r2SCAN+rVV10 gives the (110) surface of AgSn2Se3 in Immm a work function of 4.55 eV.
DFT-r2SCAN gives the (105) facet of tetragonal Y2Ag3 in #139 a work function of 3.52 eV.
DFT-r2SCAN predicts that the (02-21) facet of rhombohedral Hf2NiGa3 in #166 has a work function of 4.08 eV.
DFT-r2SCAN gives the (041) facet of orthorhombic Y3Cu5 in #63 a work function of 3.11 eV.
DFT-r2SCAN predicts that the (100) facet of monoclinic Sr4Nb25O40 in #10 has a work function of 3.26 eV.
DFT-r2SCAN predicts that the (121) surface of YNi3Si2 in Imma (no spin) has a work function of 4.10 eV.
DFT-r2SCAN predicts that the (110) surface of CoPd2 in Immm has a work function of 4.85 eV.
DFT-r2SCAN gives the (010) facet of monoclinic Sc3Hf3N5 in #12 a work function of 2.43 eV.
r2SCAN+rVV10 predicts that the (110) facet of tetragonal Y5MgTe4 in #87 has a work function of 3.23 eV.
DFT-r2SCAN gives the (0001) facet of hexagonal YNb6Sn6 in #191 a work function of 4.99 eV.
DFT-r2SCAN gives the (51-1) facet of monoclinic Fe8Co3 in #12 a work function of 4.92 eV.
DFT-r2SCAN gives the (112) facet of tetragonal La2ZnBi4 in #115 a work function of 4.04 eV.
DFT-r2SCAN gives the (310) facet of tetragonal BaAu4Al4 in #87 a work function of 3.80 eV.
DFT-r2SCAN predicts that the (011) surface of Ti3TlN in Cmcm has a work function of 3.84 eV.
DFT-r2SCAN gives the (0001) facet of ilmenite silver bismuthate a work function of 6.24 eV.
DFT-r2SCAN gives the (012) surface of TiMoN2 in Pmmn a work function of 4.40 eV.